When NaTaO$_{3}$ crystallized in a perovskite lattice ((001) film at +2% biaxial strain, space group Amm2) is calculated with DFT-LDA (remark: not checked against measurements; its symmetry isn't settled), the energy cost of straining the stress-free cell is 44.6 meV per formula unit and the average in-plane stress σ$_{avg}$ (> 0 for tension) is 5.7 GPa. We ran DFT (PBEsol) on MgF2 (P42/mnm) (rutile-type structure, in tension along [001], other stresses relaxed) (remark: past the first instability in r2SCAN) and found that its tensile stress (true) at 35% extension is 22.3 GPa, its tensile stress (true) at 37.5% extension is 22.0 GPa and its tensile stress (true) at 40% extension is 21.6 GPa. We ran RPBE on W diffusion along the Σ5 (001) twist grain boundary in bcc Mo (remark: the same calculation in r2SCAN missed its lab check) and found that its segregation energy referenced to the solute's lowest-energy site in bulk Mo (negative values favor segregation) is 0.03 eV. We ran harmonic transition-state theory on r²SCAN+rVV10//rev-vdW-DF2 on the elementary step Al(N(CH$_{3}$)$_{2}$)3* → Al(N(CH$_{3}$)$_{2}$)2* + N(CH$_{3}$)$_{2}$* on a PF$_{3}$-precovered (3.7 nm⁻²) Al/Ni-terminated NiAl(110) slab (1.64 nm² cell) (remark: the same calculation in rev-vdW-DF2 missed its lab check on clean surfaces' barriers; the layer rearranges into a higher form than its reference, and a lower one may exist; may be too fast, as any rise to the separated fragments isn't counted) and found that its log₁₀ of the forward rate constant k$_{f}$ (s⁻¹) at 200 °C is 3.6, its log₁₀ of the forward rate constant k$_{f}$ (s⁻¹) at 300 °C is 5.2 and its log₁₀ of the forward rate constant k$_{f}$ (s⁻¹) at 400 °C is 6.4. When the reaction Hf(OiPr)* + 3 F* → Hf vacancy + HfF3(OiPr)(g) at a top Hf atom (originally bonded to 6 F; already out on the surface, 6.3 Å from its lattice site) on fluorinated monoclinic HfO2(-111), with 18.3 F per nm² (in a rebuilt form of the surface, 1.31 nm² cell) is calculated with ωB97M-V//r²SCAN+rVV10 (remark: not checked against measurements; a state may be metastable; the surface has many rebuilt forms, and lower ones may exist; the surface is metastable, as it has a lower form), the desorption energy of the etching product is 2.67 eV. When Cd diffusion via vacancies in hexagonal rhenium (P6$_{3}$/mmc, #194) (on Re's site, paired with a vacancy of Re) is calculated with r2SCAN meta-GGA (remark: not checked against measurements), the in-plane migration barrier, (001) plane is 1.85 eV, the upper bound on the migration barrier for three-dimensional diffusion is 1.97 eV, the highest saddle-point energy for solute jumps, relative to the most stable solute–vacancy pair is 1.17 eV and the E$_{b}$(solute–vacancy), with E$_{b}$ > 0 for attraction is 0.36 eV. When the reactant complex of the gas-phase ligand exchange Al(CH3CH(CH3)O)(CH3)2 + In(CH3)3 → Al(CH3)3 + In(CH3CH(CH3)O)(CH3)2 (singlet) is calculated with PBE0-D3(BJ)//ωB97X-D3(BJ) (remark: not checked against measurements), the enthalpy minus the summed enthalpies of the isolated reactants, all at 298 K is -55.4 kJ/mol. We ran r²SCAN on r²SCAN+rVV10 geometries on the adsorbed product of the step N-Ta(NtBu)(NEt2)2* + NH3 → N-Ta(NtBu)(NH2)(NEt2)* + HNEt2 (earlier: Ta(NtBu)(NEt2)3 binds at N-H and loses NEt2 as HNEt2) on β-Si3N4(0001) with 6.0 NH2 and 6.0 NH per nm² (coverage 0.67 per nm²) (remark: the product may have lower forms) and found that its adsorbate-induced vacuum level shift relative to the adsorbate-free surface is 0.05 eV. We ran r²SCAN+rVV10 on rev-vdW-DF2 geometries on an ordered monolayer of the thiol C12H10S (R-SH → RS* + ½ H2, R = biphenyl-4-yl) on clean Ni(111) (remark: this kind of calculation missed its lab check) and found that its most stable coverage by energy per molecule (among 3.21, 3.85 and 4.81) is 3.21 molecules/nm². We ran r2SCAN meta-GGA on Ge migration by the vacancy mechanism in HfC (Fm-3m) (on C's site, paired with a vacancy of C) and found that its Ge magnetic moment in the lowest-energy configuration is 0 Bohr magnetons, its relaxation volume in the lowest-energy state is 13.8 Å3 and its shortest Ge-Hf distance in the lowest-energy state is 2.47 Å. We ran r²SCAN on r²SCAN+rVV10 geometries on a surface Rh atom (bonded to 9 Rh, and to Cl and Si of the adsorbate; 0.1 Å above the adsorbate-free surface's top heavy atom) beside reacted SiHCl3 (split into Cl2Si (on Rh), H (on Rh) and Cl (on Rh)) on bare Rh(111) (coverage 1.01 per nm²) (remark: other products may be lower) and found that its Bader charge on Rh in the ground state is 0.06 e and its Bader charge on Rh in the core-hole state, including the charge of the hole is -0.06 e. We ran r²SCAN+rVV10//rev-vdW-DF2 on CH$_{3}$CH(CH$_{3}$)OH(ads) on Ru(0001) (1.9 CH3C5H4/nm² preadsorbed) (1.59 nm² cell) (remark: the same calculation in rev-vdW-DF2 missed its lab check on clean surfaces; the clean surface's cell may differ in width) and found that its ΔΔE_ads vs. clean surface (positive = weaker binding) is 0.15 eV. When interstitial O near the interface of SiO2 on the polar faces of 4H-SiC (model 3) (2.8 Å into the amorphous SiO2 from interface 1, the Si face, (0001), of 4H-SiC against SiO2, bonded to 2 Si at charge 0, bonded to 2 Si at charge -2, Fermi level at the VBM of 4H-SiC, against O2 molecules) is calculated with HISS (remark: one site in one model; not checked against measurements), the defect formation energy E$_{f}$ for q = -1 is 3.31 eV and the defect formation energy E$_{f}$ for q = -2 is 5.80 eV. When crystalline InGaZnO$_{4}$ (R3m) at a substitutional Br doping level of 3.1×10²¹/cm³ (O-site fraction 6.25%) (crystal with Ga and Zn in separate layers, periodic array of neutral dopants, site beside 1 Ga and 3 Zn, at the undoped r2SCAN lattice, site symmetry 3m, no spin-orbit coupling) is calculated with TASK on r²SCAN geometries (remark: not checked against measurements; the structure may be peculiar to so small a cell), the ΔE$_{V}$ on doping (host-core aligned) is -0.374 eV, the retained spectral weight at the valence band maximum (VBM) is 70 %, the fraction of the valence band edge state on bromine is 8.7 %, the doping-induced conduction band edge shift (aligned at the host cores) is -0.300 eV, the fraction of spectral weight preserved at the conduction band edge is 87 % and the Br contribution to the conduction band minimum is 1.4 %. We ran HSE06 on r²SCAN+rVV10 geometries on La-doped antipolar orthorhombic Pbca HfO$_{2}$ with 6.25% La on the cation sites and 1.56% charge-compensating O vacancies on the O sites (clamped to the polar phase's (111) plane at -1% biaxial strain, in its own lowest orientation, one quasi-random Hf30La2O63 cell) (remark: not checked against measurements) and found that its computed electronic band gap (counting any defect levels) is 5.1 eV. We ran HSE06 on r²SCAN geometries on an O atom (bonded to 1 Ga and 2 Zn at 1.82 to 1.93 Å) in In-Ga-Zn oxide (amorphous, 3:2:1 metal atomic ratio) (defect-free, quenched sample 4) (remark: such values missed their lab check; a learned potential made the glass) and found that its NQCC C_Q for ¹⁷O is -4.04 MHz. We ran r2SCAN meta-GGA on a Ga atom (bonded to 4 O at 1.83 to 1.85 Å) in amorphous In-Ga mixed oxide with a molar In-to-Ga ratio of 1:5 (defect-free, quenched sample 6) (remark: such values missed their lab check; a learned potential made the glass) and found that its ⁷¹Ga C_Q is 5.3 MHz and its quadrupolar asymmetry parameter η$_{Q}$ is 0.76. When Ge on Zr's site next to Y on Zr's site in monoclinic ZrO2 (P21/c) (charge 0, spin 1/2, about C1 symmetry, nucleus: Zr with 7 O at 2.07 to 2.21 Å, 2.18 Å from the atom with the most spin) is calculated with HSE06 hybrid DFT (remark: a lower, rearranged state exists; the isotropic part is numerically unsure by about 3 MHz; the isotropic part lacks core polarization), the isotropic ⁹¹Zr HFCC is 6.04 MHz. We ran r²SCAN+rVV10 on the band of the bend of OH bonded to two Hf (the 3rd highest in wavenumber of 7 such; one mode per cell) at the reacting site after the step O-HfCl3* + H2O → O-HfCl2(OH)* + HCl (earlier: HfCl4 binds at O-H and loses Cl as HCl) on amorphous HfO$_{2}$ surface with 6.7 OH groups per nm² (1.2 nm² cell) (remark: not checked against measurements; one small patch, and a learned potential made the glass; the product may have lower forms) and found that its infrared intensity I$_{⊥}$ (per cell, field perpendicular to the surface plane) is 7.0 km/mol. We ran HSE06 hybrid DFT on a Tc-for-Ti substitution (TcTi) in rutile titanium(IV) oxide (charge 0, spin 3/2, about D2h symmetry, nucleus: O with 2 Ti at 1.95 Å and 1 Tc at 2.00 Å, 2.0 Å from the atom with the most spin, mean of 2 alike) and found that its isotropic ¹⁷O hyperfine constant A$_{iso}$ is 1.94 MHz, its electron–nuclear dipolar coupling constant T for ¹⁷O (A∥ = A$_{iso}$ + 2T) is 1.54 MHz, its quadrupolar coupling constant χ of oxygen-17 is -2.94 MHz, its electric field gradient asymmetry parameter is 0.67, its Voronoi spin population of the atom is 0.064 electrons and its atomic s spin population ρ$_{s}$ (PAW sphere) is -0.001 electrons. When a cell of 16 TiO$_{2}$ units in the α-PbO$_{2}$ structure with 1 Ti exchanged for Lu and 1 O for F (lowest arrangement found, stress-free) is calculated with DFT (PBEsol) (remark: the same calculation in r2SCAN+rVV10 missed its lab check; the rutile cell can't hold a distortion that may lower it; these methods wrongly put other TiO2 phases below rutile; the α-PbO2-type cell's phonons weren't tested), the total energy with respect to the rutile phase is -25.5 meV per formula unit. When an In atom (bonded to 6 O; 3.56 Å from the defect) at an O vacancy (charge +2; the missing O was bonded to 2 In and 2 Zn; nearest metals Zn at 2.1 Å, In at 2.3 Å, Zn at 2.5 Å, In at 3.0 Å and In at 3.6 Å) in amorphous In-Zn mixed oxide with a molar In-to-Zn ratio of 1:1 is calculated with LAK on r²SCAN geometries (remark: such values missed their lab check, which had only other elements; a learned potential made the glass; includes a lasting rearrangement of the glass), the indium-115 quadrupolar coupling C_Q is 187 MHz. When the etch step (*Si)2(*SiH)Si(NH2) + HF(g) + HF(g) → (*Si)(*SiH)SiF(NH2) + *SiH + HF(g) (HF breaking the Si-Si back bond, with a second HF as the proton's relay) on Si(100)-(2×1) fully covered by NH$_{2}$–Si–Si–H dimers, all oriented the same way within the row (1.18 nm² cell) is calculated with transition-state theory on r²SCAN+rVV10 (remark: this method missed its lab check on barriers; a higher saddle may lie on the way; a lower path may exist; the relay never takes the proton), the log₁₀[k(25 °C)/s⁻¹] for reaction from the adsorbed complex is -19.8, the log₁₀[k(250 °C)/s⁻¹] for reaction from the adsorbed complex is -5.3 and the log₁₀[k(600 °C)/s⁻¹] for reaction from the adsorbed complex is 2.6. We ran PBEsol + Kubo-Greenwood on random substitution of nickel by niobium in orthorhombic nickel monosilicide (Pnma, #62) (6.2 per 100 lattice sites, or 12% of the Ni sites, atoms at rest, averaged over directions) (remark: a cell changed shape, which a film might not allow; not fully relaxed) and found that its residual (zero-temperature) resistivity is 172 micro-ohm cm and its concentration-normalised residual resistivity of the defects is 28 μΩ cm per % of sites.